Computed values

Compound; Space group; Case; Theory; Result; measured
Cr5Y3O12; Ia-3d, #230; -; HSE06; largest spin moment on one atom 2.904 μB; -
La2ScAlO6; R-3; -; QSGW; "onset of strong absorption (10 per μm) 7.425 eV; reflectance at 589 nm 10.81 %; refractive index at 589 nm 1.980; extinction coefficient at 589 nm 0.000; refractive index at 193 nm 2.346; extinction coefficient at 193 nm 0.000"; -
CV2; Pbcn, #60; pressurized to 10 GPa; r2SCAN+rVV10; "reflectance at 589 nm 57.02 %; refractive index at 589 nm 3.833; extinction coefficient at 589 nm 3.509; refractive index at 193 nm 2.105; extinction coefficient at 193 nm 2.644"; -
Li2GeF6 (lithium hexafluorogermanate); R3, #146; -; PBEsol; computed smallest direct gap 6.325 eV; -
CuAgCo2; P4mm, #99; -; r2SCAN; volume 13 Å³ per atom; -
AlGaPAs; Pmm2, #25; -3% (001) biaxial strain; LDA; "energy relative to the unstrained cell 16.04 meV/atom; mean in-plane stress, positive in tension -4.162 GPa"; -
chalcopyrite-type zinc tin antimonide; -; -2% (110) biaxial strain; HSE06; "lattice constant a 6.302 Å; lattice constant c 12.43 Å; density 5.755 g/cm³; mean distance to the nearest neighbour 2.666 Å; shortest distance from Sn to its first shell of neighbours 2.793 Å; longest distance from Sn to its first shell of neighbours 2.813 Å"; unstrained ZnSnSb2 (chalcopyrite, I-42d): a = 6.273, c = 12.546 Å (298 K), density 5.752 g/cm³ (X-ray)
Ga2BaB2O7; Cmcm, #63; -3% (001) biaxial strain; PBEsol; computed band gap 4.1 eV; -